Calculated properties

Calculations on thermal ALD of NiAl on Al-terminated NiAl(100) from Ni(EtCp)2, then Al(N(CH3)2)3, then H2 (doses: 10 Pa for 2 s then 100 Pa for 10 s then 100 Pa for 10 s, with 5 s purges) with a mean-field microkinetic model on optB88-vdW//rev-vdW-DF2 (worse than guessing on published processes) (remark: this model missed its lab check; the model has no sink for the precursor's carbon, so any that stays limits growth; no growth of NiAl, with solid C favoured; that may be false, as this functional puts deposition too far uphill) yield a net growth per cycle of aluminum at a deposition temperature of 300 °C of 0.16 atoms/nm² and a net growth per cycle of nickel at a deposition temperature of 300 °C of 0.012 atoms/nm². Calculations on the reaction AlCH3(g) + H* → AlH(CH3)* (insertion in a surface bond) at a surface Si atom on H-terminated 4H-SiC(11-20) (1.07 nm² surface cell) with HSE06-D3(BJ)//r2SCAN+rVV10 (remark: not checked against measurements) yield an E_act (adsorbed reactants → TS) of 1.13 eV, a transition-state energy relative to the separated reactants of 0.49 eV, a reverse barrier of 1.83 eV and an effective barrier (largest climb from any state to a later one along the reaction path) of 1.13 eV. With DD-PBE0, we obtain for one added water molecule (whole or as two hydroxyls) in amorphous Ga-Zn oxide (Ga:Zn = 1:2) (at a site beside a void where it rests at charge 0 as two hydroxyls, with O bonded to Ga at 1.98 Å, Zn at 2.06 Å, Zn at 2.11 Å, and O bonded to Zn at 2.03 Å, Zn at 2.08 Å, Zn at 2.09 Å) (remark: a learned potential made the glass; not checked against measurements, and a related check on crystals missed; one site in one model) a reaction energy for dissociation of the molecule into two hydroxyls of -0.54 eV. Calculations on Al adatom on Mo(110) precovered with 14.3 Al atoms per nm² (1.75 nm² surface supercell) with optB88-vdW//rev-vdW-DF2 (remark: the same calculation in rev-vdW-DF2 missed its lab check on clean surfaces; the clean surface's cell may differ in width) yield a weakening of adsorption relative to the clean surface (positive if weaker) of 0.52 eV. Calculations on an O atom (bonded to H and C, and to Al of the surface) of intact adsorbed EtOH on bare amorphous Al2O3 (coverage 0.90 per nm²) with r2SCAN+rVV10 (remark: one small patch, and a learned potential made the glass; at best metastable, as a reacted form is lower) yield a bond length d(O-H) of 0.97 Å, a bond length d(O-C) of 1.46 Å, an adsorbate–substrate bond distance d(O–Al) of 1.91 Å and a height z (z = 0 at the top heavy atom of the adsorbate-free surface) of 1.5 Å. Calculations on interstitial Ar (Ar_i) in c-BN with hybrid DFT (HSE06) yield a dNN(Ar–N) at q = +2 of 1.68 Å, a dNN(Ar–B) at q = +1 of 1.58 Å, a dNN(Ar–B) at q = 0 of 1.49 Å and a dNN(Ar–B) at q = -2 of 1.58 Å. With LAK on r2SCAN geometries, we obtain for a Ga atom (neighbours O at 1.79, 1.83 and 1.89 Å; H at 1.66 Å; nearest metal Zn at 3.05 Å; 1.66 Å from the defect) at an O vacancy holding one H (charge 0; as H on metal; the missing O was bonded to 3 Ga; nearest metals Ga at 1.7 Å, Ga at 2.0 Å, Ga at 2.0 Å, Zn at 3.5 Å and Ga at 3.5 Å) in a-GaZnO (Ga:Zn = 2:1) (remark: not checked against measurements; a learned potential made the glass; the isotropic part lacks core polarization; this form is never the stable one in HSE06) an isotropic average Tr(A)/3 of the ⁶⁹Ga hyperfine tensor of 517 MHz, a ⁶⁹Ga principal HFCC (smallest in magnitude) of 480 MHz, a gallium-69 principal hyperfine parameter A of intermediate magnitude of 485 MHz and a largest-magnitude principal value of the ⁶⁹Ga hyperfine tensor of 585 MHz. With HISS, we obtain for an O vacancy near the GeO2-on-Ge(001) interface after H addition to the defect (a-GeO2 side of interface 1, d = 0.4 Å) (remark: one site in one model; a metastable level in HSE06; the passivant doesn't stay bonded at the defect; the same calculation in HSE06 missed its lab check) a (+1/0) charge transition level above the Ge VBM of 0.89 eV and a (0/-1) charge transition level above the Ge VBM of 0.37 eV. Calculations on an Al–Ta defect pair (AlHf–TaHf) in HfO2 (Pca21) (charge +1, spin 1/2, about C1 symmetry, nucleus: O with 3 Hf at 2.02 to 2.22 Å, 2.68 Å from the atom with the most spin) with PBEsol on HSE06 geometries (remark: the electron may be partly the host's own) yield a ¹⁷O Fermi contact term of -7.67 MHz, an electron–nuclear dipolar coupling constant T for ¹⁷O (A∥ = A_iso + 2T) of -13.2 MHz, an oxygen-17 quadrupole coupling constant (QCC) of 1.71 MHz and an atomic spin population (Voronoi partitioning) of 0.083 electrons. Calculations on Er-substituted SrZrO3 perovskite (2 Er replacing Zr, 1 O vacancy, 8-f.u. cell) (cell relaxed to zero stress, most favorable configuration found, in space group Pm, pseudocubic coordinate system with a ≤ b ≤ c) with DFT-PBEsol (remark: not checked against measurements; the cell is polar, so this may be a frozen ferroelectric's response; includes local shifts around the defects) yield an ionic polarisation using formal charges of 3.2 μC/cm2. Calculations on a N–Si defect pair (NO–SiLa) in hexagonal La2O3 (q = +2, 4-fold coordinated O site, host O–La bond lengths 2.37–2.45 Å) with DFT (r2SCAN) (remark: such values missed their lab check) yield an initial-state ΔBE(O 1s) vs. defect-free crystal (single atom at r = 3.6 Å from defect center) of 0.24 eV, an initial-state ΔBE(O 1s) vs. defect-free crystal (single atom at r = 3.7 Å from defect center) of 0.20 eV and an initial-state ΔBE(O 1s) vs. defect-free crystal (single atom at r = 4.3 Å from defect center) of -0.20 eV. Calculations on Gd incorporated on the Mo sublattice (GdMo) in rhombohedral MoS2 (chemical potentials referenced to the elemental phases) with hybrid DFT (HSE06) (remark: a hybrid suits this metal reservoir poorly; the guest's 4f shell is frozen; not checked against measurements) yield a formation energy for EF in the middle of the band gap of 0.83 eV, a q minimizing the formation energy E_f(q) at EF = Eg/2 above the VBM of -2 e, a defect formation energy ΔHD,q (q = -1, EF = EV) of 1.51 eV, a defect formation energy ΔHD,q (q = -2, EF = EV) of 2.13 eV and a defect formation energy ΔHD,q (q = -3, EF = EV) of 3.25 eV.